Crystal & Space group & Theory & Remark & Excess enthalpy over a mechanical mixture of Cmmm PbSn3Te4 and Cmmm PbSn3Se4 [meV/atom] \\
\hline
PbSn3TeSe3 & Amm2, no. 38 & hybrid DFT (HSE06) & doubtful: it includes the strain energy of another functional's geometry & 1.771 \\
PbSn3Te2Se2 & Cmmm, no. 65 & MACE-MPA-0 (machine-learned potential) & doubtful: the cell and its end members may not have kept one structure & 34.60 \\
PbSn3Te3Se & Amm2 & DFT (r2SCAN) & doubtful: the cell and its end members may not have kept one structure & 4.049 \\